Simulation summary

HISS gives monoclinic Bi3 S1 Sb1 Te5 in No. 8 a calculated maximum gap around the Fermi energy of 0.741 eV and a calculated HOMO-LUMO gap of 0.741 eV.
DFT-PBEsol predicts that a neutral missing cadmium atom (site 3 of 5) in trigonal Cd5 S1 Te5 Zn1 in No. 156 (36-atom simulation cell) (remark: doubtful) has a calculated maximum gap around the Fermi energy of 0.311 eV.
hybrid DFT (HSE06) predicts that TlIn5S6 in P21/m has a calculated maximum gap around the Fermi energy of 1.830 eV and a calculated HOMO-LUMO gap of 1.830 eV.
GAM gives tetragonal Cd2 Ga1 Li1 S4 in No. 121 a calculated maximum gap around the Fermi energy of 2.196 eV and a calculated HOMO-LUMO gap of 2.196 eV.
DFT (r2SCAN) gives aluminum on the cobalt site in trigonal Cd1 Co2 F6 in No. 162 (substituted fraction x = 1/6) a calculated maximum gap around the Fermi energy of 1.126 eV and a calculated HOMO-LUMO gap of 0.000 eV.
hybrid DFT (HSE06) gives orthorhombic K1 Nb1 O3 in No. 38 a calculated maximum gap around the Fermi energy of 3.607 eV and a calculated HOMO-LUMO gap of 3.607 eV.
DFT-PBEsol gives hafnium on the aluminum site in monoclinic AlNbO₄ in No. 12 (12.5% Hf doping) a calculated maximum gap around the Fermi energy of 3.454 eV and a calculated HOMO-LUMO gap of 0.000 eV.
N12-SX gives phosphorus on the antimony site in rhombohedral Sb2 Se2 Te1 in No. 166 (substituted fraction x = 1/14) a calculated maximum gap around the Fermi energy of 1.039 eV and a calculated HOMO-LUMO gap of 1.039 eV.